Mg2MnSc3S8 in C2/m; r²SCAN; effective density of valence states at 300 K: 3.7e+19 per cm³; distance to the next valence band of its spin: 0.52 eV; distance to the valence top of the other spin: 0.56 eV
Rh2YSr in P4/mmm, no. 123; r²SCAN; interband ε2 (0.5 eV): 25; interband ε2 (0.75 eV): 37; interband ε2 (1 eV): 29; interband ε2 (1.25 eV): 16; interband ε2 (1.5 eV): 11; interband ε2 (2 eV): 9.3
Ag4Y5Ca in P4/mmm, no. 123; r²SCAN; field gradient Vzz (Ca): -1.24 ×10²¹ V/m²; field gradient's asymmetry (Ca): 0.00; quadrupole coupling size (Ca): 1.23 MHz; highest NQR line (Ca): 0.263 MHz
NbY6O12 in R-3, no. 148; r²SCAN; elastic constant (C15): 3.6 GPa
rubidium hexafluorotungstate(V) in P-1, no. 2; r²SCAN+U; volume: 16.1 Å³/atom
C14H18CuMo4N10O13 in P-1, no. 2; r²SCAN+rVV10; elastic constant (C44): 13.7 GPa; elastic constant (C55): 9.2 GPa; elastic constant (C66): 15.6 GPa; elastic constant (C14): 3.1 GPa; elastic constant (C15): 3.6 GPa; elastic constant (C16): 8.0 GPa
ZnNiMg2 in Imm2, no. 44; r²SCAN; permittivity at 633 nm (ε1): 5.5; permittivity at 633 nm (ε2): 23
C7H4ClFO in P21/c, no. 14; r²SCAN+rVV10 shifted to the HSE06 gap; onset of direct absorption at 1 per μm: 4.15 eV; calculated onset above band gap: 0.05 eV; onset of direct absorption at 10 per μm: 4.17 eV; direct absorption at 589 nm: 0.00 per μm; efficiency of an ideal solar cell 0.5 μm thick by direct absorption: 0.0 %
Be8RuMo3 in P3m1, no. 156; r²SCAN; volume: 10.1 Å³/atom
FrAs4O6I in P6/mmm, no. 191; r²SCAN+rVV10; volume: 20.0 Å³/atom
ZnIrNiFe in I-4m2, no. 119; r²SCAN; magnetic moment: 1.08 μB/atom
IrLa3Ba in C2/m, no. 12; r²SCAN; elastic constant (C11): 36.6 GPa; elastic constant (C12): 15.8 GPa; elastic constant (C13): 10.4 GPa; elastic constant (C22): 42.1 GPa; elastic constant (C23): 11.7 GPa; elastic constant (C33): 34.7 GPa
NbMnO3F in P21/m, no. 11; HSE; calculated least direct gap: 3.81 eV
MgCaLiSiN3 in C2/m, no. 12; r²SCAN; quadrupole coupling size (Ca): 2.77 MHz; highest NQR line (Ca): 0.590 MHz; field gradient Vzz (Mg): -1.64 ×10²¹ V/m²; field gradient's asymmetry (Mg): 0.10; quadrupole coupling size (Mg): 7.90 MHz; highest NQR line (Mg): 2.37 MHz
Sn7Ir2Ru in Fmm2, no. 42; r²SCAN; calculated band gap: 0.00 eV
TiGeSi in Cmcm; r²SCAN; electrons per atom (filled shells, Ti 3d): 3.1; band centre from the Fermi level (filled shells, Ti 3d): -2.39 eV; electrons per atom (filled shells, Ge 4s): 1.4; band centre from the Fermi level (filled shells, Ge 4s): -9.30 eV; electrons per atom (filled shells, Ge 4p): 2.8; band centre from the Fermi level (filled shells, Ge 4p): -4.19 eV
zirconium selenite in P21/c, no. 14; HSE; calculated band gap: 5.33 eV
Rh2PdSe4 in Fd-3m, no. 227; r²SCAN; shear modulus: 23.5 GPa; Young's modulus: 65.7 GPa; Poisson ratio: 0.40; density: 7.42 g/cm³; hydrostatic bulk modulus: 108 GPa; universal anisotropy index: 0.21
ZnAg2F4 in Pbam, no. 55; r²SCAN shifted to the HSE06 gap; refractive index at long wavelengths: 1.73; electronic permittivity: 2.99; refractive index at 589 nm: 1.76; birefringence at long wavelengths: 0.027; birefringence at 589 nm: 0.026; Abbe number: 30
TlRbSiS3 in C2/m, no. 12; r²SCAN+rVV10; electron density of states mass: 1.5 m_e; effective density of conduction states at 300 K: 4.7e+19 per cm³; distance to the next conduction band: 0.98 eV; hole mass: 1.1 m_e; hole density of states mass: 2.2 m_e; effective density of valence states at 300 K: 8.3e+19 per cm³
Sr4CaMg3 in Pmmm; r²SCAN; mean Bader basin volume (Sr): 27.5 Å³; mean Bader basin volume (Ca): 39.9 Å³; mean Bader basin volume (Mg): 56.5 Å³
CrBaF6 in C2/m, no. 12; r²SCAN+U; energy above hull: 0.0 meV/atom; density: 4.53 g/cm³
Pt3Mn2Sr in P6/mmm, no. 191; r²SCAN; calculated band gap with spin-orbit coupling: 0.00 eV
Co3Si in Cmcm, no. 63; r²SCAN; bulk modulus: 227 GPa
PdTl2F4 in I4/mmm, no. 139; HSE; calculated band gap: 3.32 eV
Tl2CdTe2O6 in C2/m, no. 12; r²SCAN+rVV10; electron effective mass: 0.61 m_e
ordered MnTe0.75Se0.25 in P-6m2, no. 187; r²SCAN; energy above hull: 62 meV/atom; cohesive energy: 3.41 eV/atom; density: 6.08 g/cm³; formation energy with spin-orbit coupling: -0.620 eV/atom
LuCmN2 in R-3m, no. 166; r²SCAN; nearest neighbours (Lu–N): 2.40 Å; nearest neighbours (Cm–N): 2.49 Å
Al2Au2MgLa in P-3m1, no. 164; r²SCAN; absorption of a small sphere in water (400 to 700 nm): 19 μm²/μm³; absorption of a small sphere in water (700 to 1350 nm): 6.1 μm²/μm³
Li2MoO4 in R-3; r²SCAN; hole mass (in the ab plane): 28 m_e; hole mass (along c): 6.1 m_e
Ga3Pd2Y in Cmcm, no. 63; r²SCAN; states at the Fermi level per eV per atom of its element (Y 4d): 0.80; states at the Fermi level per eV per atom of its element (Pd 4d): 0.39; states at the Fermi level per eV per atom of its element (Ga 4s): 0.046; states at the Fermi level per eV per atom of its element (Ga 4p): 0.38
Cu2RuLa8 in C2/m, no. 12, ruthenium-99 Mössbauer spectra; r²SCAN; isomer shift against Ru metal (Ru): 0.18 mm/s; quadrupole coupling (Ru): 0.93 mm/s; field gradient Vzz (Ru): 12.0 ×10²¹ V/m²; field gradient's asymmetry (Ru): 0.98